Computed values

PBEsol on r²SCAN+rVV10 geometries run on a free-standing (-101) film of 8 cation layers cut from monoclinic (P21/c) HfO2, 1×2 cell, bare (remark: not checked against measurements) finished: surface energy σ (mean of both faces) = 1.50 J m-2, excess energy over the monoclinic bulk crystal (space group P21/c) = 405.1 meV per cation, magnitude of the vacuum potential step across the slab = 0.00 eV
one-shot HSE06 on r²SCAN+rVV10 orbitals and geometries run on slab model of the monoclinic ZrO2 (111) surface (P21/c, free-standing, 4 cation layers), bare (remark: not checked against measurements) finished: surface energy σ (mean of both faces) = 1.25 J m-2, excess energy over the monoclinic bulk crystal (space group P21/c) = 480.8 meV per cation
r²SCAN+rVV10 run on isolated slab with 6 metal-atom layers built from bulk P42/nmc Hf0.5Zr0.5O2 in the (001) orientation, indexed on a 3.6 × 3.6 × 5.2 Å cell, Hf and Zr in alternate planes, at +1.5% biaxial strain, bare, held to its symmetry (remark: not checked against measurements; keeps its phase only while its symmetry is held) finished: surface energy σ (mean of both faces, relative to the equally strained crystal) = 1.70 J m-2, energy relative to the unstrained bulk monoclinic (P21/c) phase = 590.0 meV per cation, energy relative to the most stable structure found for this film = 64 meV per cation, magnitude of the vacuum potential step across the slab = 0.00 eV